DFT results

1. CsTmCdTe3 (Cmcm): r2SCAN+rVV10 (remark: 4f levels left out) gap slope with pressure -90.5 meV/GPa, calculated gap slope with log volume 1.93 eV, calculated least direct gap slope with log volume 0.89 eV, hydrostatic bulk modulus 21.3 GPa
2. HfP<sub>2</sub>O<sub>6</sub>F<sub>2</sub> (#164): r2SCAN+rVV10 shifted to the HSE06 gap refractive index at long wavelengths 1.61, electronic permittivity 2.58, refractive index at 589 nm 1.62, birefringence at long wavelengths 0.059, birefringence at 589 nm 0.063, Abbe number 64
3. La<sub>2</sub>RuCuZn (#11): r²SCAN permittivity at 633 nm (ε1) -3.1, permittivity at 633 nm (ε2) 26
4. Sc<sub>3</sub>Te<sub>2</sub> (#62): r²SCAN (remark: metallic, and in good metals electrons carry most of the heat) bulk over shear modulus 1.65, longitudinal sound speed 4.99 km/s, transverse sound speed 2.89 km/s, mean sound speed 3.20 km/s, Debye temperature 331 K, minimum lattice thermal conductivity 0.72 W/(m K)
5. YSc<sub>2</sub>SnC (#123): r²SCAN nearest neighbours (Sc–C) 2.28 Å, nearest neighbours (Y–C) 2.42 Å, nearest neighbours (Y–Sn) 3.23 Å
6. CsTiBr4 (C2/c): r2SCAN+U+rVV10 other spins edge below the valence band top 0.62 eV, other spins edge above the conduction band bottom 0.66 eV
7. CaYGa (#62): r²SCAN volume 27.0 Å³ per atom
8. Ba<sub>2</sub>Ag<sub>4</sub>SnGe<sub>3</sub> (#115): r²SCAN states at Fermi level with spin-orbit coupling 0.44 per eV per atom
9. HfNiAl<sub>4</sub> (#63): r²SCAN electrons per atom (filled shells, Hf 5d) 3.2, band centre from the Fermi level (filled shells, Hf 5d) -2.70 eV, electrons per atom (filled shells, Ni 3d) 8.9, band centre from the Fermi level (filled shells, Ni 3d) -3.00 eV, electrons per atom (filled shells, Al 3p) 2.2, band centre from the Fermi level (filled shells, Al 3p) -4.23 eV
10. Cs<sub>2</sub>WOF<sub>5</sub> (#107): r2SCAN+U site moments (W) 0.36 μB, site moments (O) -0.06 μB
11. Ca<sub>3</sub>Mg<sub>2</sub>Pd<sub>3</sub> (#193): r²SCAN calculated band gap 0.00 eV
12. Pu<sub>2</sub>Zr<sub>2</sub>O<sub>7</sub> (#227): r²SCAN magnetic moment 0.91 μB per atom
13. Mg<sub>2</sub>Cu<sub>2</sub>Au<sub>3</sub> (#65): r²SCAN mean Bader charge (Mg) 1.60 e, mean Bader charge (Cu) 0.13 e, mean Bader charge (Au) -1.15 e
14. Sc3Ag2Al7 (R-3m): r²SCAN volume 17.8 Å³ per atom
15. La<sub>2</sub>Th<sub>2</sub>S<sub>7</sub> (#44): r²SCAN electron mass (along b) 0.48 m_e, electron mass (along a) 0.58 m_e, electron mass (along c) 0.88 m_e
16. BaLaAgSe3 (Cmcm): r2SCAN+rVV10 elastic constant (C44) 6.3 GPa, elastic constant (C55) 25.7 GPa, elastic constant (C66) 35.0 GPa